[r2SCAN+rVV10] SiH₃(NiPr₂)-adsorbed α-cristobalite SiO₂ (101) surface, 4.9 single silanol groups/nm², molecularly adsorbed at 0.61 per nm²: length of the shortest O-H···N H-bond, measured from the surface H atom to the acceptor = 1.80 angstrom, largest Si-N bond length change, adsorbed minus free molecule = 0.034 angstrom, largest C-N bond length change, adsorbed minus free molecule = 0.025 angstrom